First-principles data

compound  symmetry  measured  theory  result
LaTi7Ta8C16  P-1, #2  -  GGA-PBEsol  enthalpy of formation -0.7 eV atom⁻¹
CaTi2O4-type magnesium aluminate  -  MgAl2O4 (cubic, Fd-3m): shear modulus 107 GPa (293 K, polycrystal average from single-crystal data); MgAl2O4 (spinel, Fd-3m): Young's modulus 237.9 GPa (ceramic, sintered, about 5% porosity)  r²SCAN  shear modulus 134 GPa; elastic modulus 334 GPa